First-principles data

Within optB86b-vdW on r²SCAN geometries, dissolved Cr in Al3Sc in Pm-3m (rich conditions defined by equilibrium with the elemental solids or by vacancy formation energies falling to zero, other intermetallic or compound phases disregarded) (remark: the same calculation in r2SCAN missed its lab check) is found to have an equilibrium activation energy for diffusion by the Al vacancy mechanism, relative to its most stable site (Al-rich limit) of 3.48 eV and a Q (V_Al mechanism, equilibrium, Sc-rich, from the most stable site) of 2.09 eV. Dissolved Hf in TiAl3 in I4/mmm (rich limits set by the pure elements or spontaneous vacancies, ignoring other compounds) was studied in RPBE on r²SCAN geometries (remark: the same calculation in r2SCAN missed its lab check; this route is in doubt), where its Q (V_Al mechanism, equilibrium, Ti-rich, from the most stable site) equals 2.73 eV and its equilibrium activation energy for diffusion by the Al vacancy mechanism, relative to its most stable site (Al-rich limit) equals 5.19 eV.